Simulation summary

* hexagonal wurtzite-phase CdSe, space group P6₃mc (No. 186), with Al on 6.25% of the Cd sites (1.1×10^21 cm^-3), periodic doping, neutral charge state, lattice vectors held at pristine r2SCAN+rVV10 values, SOC off: HSE06 on r2SCAN geometries (remark: not checked against measurements) shift of the valence band edge on doping (aligned at the host's cores) -0.080 eV, spectral weight kept by the valence band edge 86 %, share of the valence band edge on Al 0.1 %, shift of the conduction band edge on doping (aligned at the host's cores) -0.228 eV, spectral weight kept by the conduction band edge 96 %, share of the conduction band edge on Al 4.3 %
* tungsten-doped α-Ga<sub>2</sub>O<sub>3</sub> (R-3c), 3.12% Ga-site substitution, 1.3×10²¹ cm⁻³, periodic neutral dopants, r2SCAN lattice of the undoped material, dopant site symmetry 3, SOC not included: r2SCAN meta-GGA (remark: not checked against measurements) shift of the valence band edge on doping (aligned at the host's cores) -0.038 eV, spectral weight kept by the valence band edge 96 %, share of the valence band edge on W 0.1 %, spin splitting of the valence band edge (minority minus majority) 0.012 eV
* iodine-doped P6₃mc ZnO with 1.39% substitution on the oxygen sublattice (5.9×10²⁰ dopant atoms/cm³), neutral dopants arranged periodically, fixed undoped r2SCAN cell, without spin-orbit interaction: LAK on r2SCAN geometries (remark: not checked against measurements) shift of the valence band edge on doping (aligned at the host's cores) 0.005 eV, spectral weight kept by the valence band edge 95 %, share of the valence band edge on I 0.4 %, shift of the conduction band edge on doping (aligned at the host's cores) 0.027 eV, spectral weight kept by the conduction band edge 97 %, share of the conduction band edge on I 0.7 %
* F-substituted R3m InGaZnO<sub>4</sub> (O-site fraction 1%, dopant density 4.9×10²⁰ cm⁻³), layered host with Ga and Zn in separate planes, neutral periodic dopants, site surrounded by 1 Ga and 3 Zn, undoped r2SCAN lattice kept, Wyckoff site symmetry 3m, no SOC: TASK on r2SCAN geometries (remark: not checked against measurements; another form is close in energy, and other methods may prefer it) shift of the valence band edge on doping (aligned at the host's cores) -0.033 eV, spectral weight kept by the valence band edge 92 %, share of the valence band edge on F 0.1 %, shift of the conduction band edge on doping (aligned at the host's cores) -0.052 eV, spectral weight kept by the conduction band edge 99 %, share of the conduction band edge on F 0.1 %
* Se-site-doped 2H-WSe<sub>2</sub> (P63/mmc) with an atomic ratio P/(Se + P) of 2.08% (6.7×10²⁰ cm⁻³), bulk layered compound, periodic impurities in the neutral charge state, lattice vectors from r2SCAN+rVV10 before doping, SOC off: TASK on r2SCAN+rVV10 geometries (remark: not checked against measurements) shift of the valence band edge on doping (aligned at the host's cores) 0.132 eV, spectral weight kept by the valence band edge 89 %, share of the valence band edge on P 5.4 %, shift of the conduction band edge on doping (aligned at the host's cores) 0.032 eV, spectral weight kept by the conduction band edge 98 %, share of the conduction band edge on P 0.2 %
* arsenic-doped P6₃mc ZnO with 1.39% substitution on the zinc sublattice (5.9×10²⁰ dopant atoms/cm³), periodic array of neutral dopants, undoped r2SCAN lattice, site symmetry m, no SOC: LAK on r2SCAN geometries (remark: not checked against measurements; another form is close in energy, and other methods may prefer it) shift of the valence band edge on doping (aligned at the host's cores) 0.006 eV, spectral weight kept by the valence band edge 90 %, share of the valence band edge on As 0.1 %, shift of the conduction band edge on doping (aligned at the host's cores) 0.144 eV, spectral weight kept by the conduction band edge 86 %, share of the conduction band edge on As 3.7 %
* InGaZnO<sub>4</sub> (R3m) containing 1.4×10²¹ cm⁻³ of Lu_Zn defects (11.1% of Zn sites), gallium and zinc occupying different crystal layers, neutral dopant superlattice, r2SCAN cell parameters of the undoped host, SOC excluded: TASK on r2SCAN geometries (remark: not checked against measurements) shift of the valence band edge on doping (aligned at the host's cores) -0.184 eV, spectral weight kept by the valence band edge 80 %, share of the valence band edge on Lu 0.6 %, shift of the conduction band edge on doping (aligned at the host's cores) -0.044 eV, spectral weight kept by the conduction band edge 99 %, share of the conduction band edge on Lu 1.2 %
* AlN:Ga (P63mc, [Ga] = 1.3×10²¹ cm⁻³, 2.78% of Al sites), neutral dopants arranged periodically, fixed undoped r2SCAN cell, without spin-orbit interaction: TASK on r2SCAN geometries (remark: not checked against measurements) shift of the valence band edge on doping (aligned at the host's cores) 0.016 eV, spectral weight kept by the valence band edge 99 %, share of the valence band edge on Ga 1.1 %, shift of the conduction band edge on doping (aligned at the host's cores) -0.090 eV, spectral weight kept by the conduction band edge 98 %, share of the conduction band edge on Ga 4.9 %
* α-Ga<sub>2</sub>O<sub>3</sub> (R-3c) with 1.56 % of the Ga atoms substituted by Hf, i.e. 6.5×10²⁰ Hf per cm³, neutral dopants arranged periodically, fixed undoped r2SCAN cell, without spin-orbit interaction: TASK on r2SCAN geometries (remark: not checked against measurements) shift of the valence band edge on doping (aligned at the host's cores) -0.029 eV, spectral weight kept by the valence band edge 97 %, share of the valence band edge on Hf 0.0 %, shift of the conduction band edge on doping (aligned at the host's cores) 0.012 eV, spectral weight kept by the conduction band edge 99 %, share of the conduction band edge on Hf 0.3 %
* InSb:S (F-43m, N_S = 4.5×10²⁰ cm⁻³, 3.12% of Sb sites), periodic doping, neutral charge state, lattice vectors held at pristine r2SCAN+rVV10 values, SOC off: r2SCAN meta-GGA (remark: not checked against measurements; the doped cell's gap is inverted) shift of the valence band edge on doping (aligned at the host's cores) -0.071 eV, spectral weight kept by the valence band edge 95 %, share of the valence band edge on S 0.9 %, shift of the conduction band edge on doping (aligned at the host's cores) -0.218 eV, spectral weight kept by the conduction band edge 86 %, share of the conduction band edge on S 2.1 %
* Tl-doped 3C-SiC (F-43m) with 3.12% of the C sites substituted (1.5×10²¹ cm⁻³), neutral dopants arranged periodically, fixed undoped r2SCAN cell, without spin-orbit interaction: HSE06 on r2SCAN geometries (remark: not checked against measurements) shift of the valence band edge on doping (aligned at the host's cores) -0.284 eV, spectral weight kept by the valence band edge 81 %, share of the valence band edge on Tl 1.5 %, spin splitting of the valence band edge (minority minus majority) 0.024 eV
* 4H-SiC (P63mc) doped with 7.6×10²⁰ cm⁻³ S (1.56% of the C sublattice), neutral periodic dopants at a hexagonal site (4 Si neighbours), undoped r2SCAN lattice, m site symmetry, no spin-orbit: TASK on r2SCAN geometries (remark: not checked against measurements; another form is close in energy, and other methods may prefer it) shift of the valence band edge on doping (aligned at the host's cores) -0.029 eV, spectral weight kept by the valence band edge 97 %, share of the valence band edge on S 1.3 %, shift of the conduction band edge on doping (aligned at the host's cores) -0.030 eV, spectral weight kept by the conduction band edge 79 %, share of the conduction band edge on S 1.8 %